First-principles data

Mg$_{16}$Co$_{15}$Ge$_{16}$As [I-42m]
functional: r²SCAN
compression modulus: 88 GPa

TiCu$_3$Al [R-3m]
functional: r²SCAN
compression modulus: 142 GPa

SrGaSiH [P3m1]
functional: r2SCAN+rVV10
compression modulus: 58 GPa

K6MgO4 [P63mc]
functional: r2SCAN+rVV10
compression modulus: 42 GPa